chalcopyrite silver aluminum sulfide by PBE -> cell length a 5.741 Å, c-axis length 10.512 Å [measured: a = 5.7, c = 10.26 Å (chalcopyrite, 298 K)]
rock-salt yttrium antimonide by revPBE -> c33 136 GPa, c44 23.3 GPa, c66 23.3 GPa